MgGaAlSeSTe₂ (No. 1), (010)-plane biaxial strain: +1% | DFT-r2SCAN | volume 28.6 Å³/atom
ZnCd3SeTe3 (R3m) | SevenNet-0 (machine-learned potential) | volume 33.0 Å³/atom